{"compound": "WZr₂Si₂", "space_group": "#127", "method": "r²SCAN", "bulk elastic modulus [GPa]": 181}
{"compound": "InSb₃S₂Te₄", "space_group": "#1", "method": "rVV10", "bulk elastic modulus [GPa]": 24}
{"compound": "ReSeTe", "space_group": "#2", "method": "MACE-MPA-0+D3(BJ) (machine-learned potential)", "bulk elastic modulus [GPa]": 73}
{"compound": "BiPt₁₆Sb", "space_group": "#12", "method": "PET-OMat-S (machine-learned potential)", "bulk elastic modulus [GPa]": 206}
{"compound": "Ir₃V", "space_group": "#194", "method": "r²SCAN", "bulk elastic modulus [GPa]": 350}
{"compound": "In2Al3P5", "space_group": "R3m", "method": "PET-OMAD-S (machine-learned potential)", "bulk elastic modulus [GPa]": 75}
{"compound": "Nb2WSi6", "space_group": "C222", "method": "MACE-MPA-0 (machine-learned potential)", "bulk elastic modulus [GPa]": 246}
{"compound": "ZnPtBa", "space_group": "#194", "method": "PET-OMat-S (machine-learned potential)", "bulk elastic modulus [GPa]": 50}
{"compound": "Sc₆TeSe", "space_group": "#38", "method": "r²SCAN", "bulk elastic modulus [GPa]": 71}
{"compound": "InRu₄Hf₅", "space_group": "#123", "method": "GGA-PBEsol", "bulk elastic modulus [GPa]": 155}
{"compound": "Ni₂Pd₅", "space_group": "#139", "method": "MEAM (force field)", "bulk elastic modulus [GPa]": 191}
{"compound": "Sc6CuTe2", "space_group": "P-62m", "method": "HSE", "bulk elastic modulus [GPa]": 76}
{"compound": "Y₅N", "space_group": "#166", "method": "GGA-PBEsol", "bulk elastic modulus [GPa]": 56}
{"compound": "Ti2Ta5", "space_group": "I4/mmm", "method": "EAM (force field)", "bulk elastic modulus [GPa]": 158}
{"compound": "Cu₃Co₁₁", "space_group": "#187", "method": "MACE-MPA-0 (machine-learned potential)", "bulk elastic modulus [GPa]": 178}
{"compound": "Sc4BiSe3", "space_group": "I4/mmm", "method": "PET-OMat-S (machine-learned potential)", "bulk elastic modulus [GPa]": 72}